| Compound | Space group | System | Method | Remark | Result |
|---|---|---|---|---|---|
| cubic Cu7Sn | No. 225 | - | DFT-PBEsol | - | heat of formation 0.02 eV/atom |
| monoclinic Sn2Si4GeC | No. 6 | sheared by +1.12% between the [001] and [010] axes | PET-OMat-S (machine-learned potential) | - | energy difference ΔE with respect to the unstrained lattice 0.304 meV/atom; stress in shear 0.436 GPa |
| In4Ga2Se5S | P3m1 | - | rev-vdW-DF2 | doubtful: the gap is so narrow that the bands may be inverted | mh* (harmonic average over directions) 0.090 m_e |
| tetragonal Mg2BeZn2Te5 | No. 119 | - | PET-MAD-S 1.6 (machine-learned potential) | without LO-TO splitting | highest Γ-point phonon frequency 433 cm-1 |
| KUCuS3 | Cmcm | +1.5% uniaxial strain along [001], other dimensions held | hybrid DFT (HSE06) | doubtful | computed E_gap 2.18 eV |
| cubic Rh7Zn | No. 225 | - | r2SCAN+D3(BJ)-ATM+SOC | - | heat of formation -0.10 eV/atom |
| orthorhombic Zr2IrNi | No. 38 | - | DFT (r2SCAN) | - | mean atomic volume 17.6 Å3/atom |
| hexagonal NbMoN2 | No. 187 | - | hybrid DFT (HSE06) | - | mean atomic volume 10.2 Å3/atom |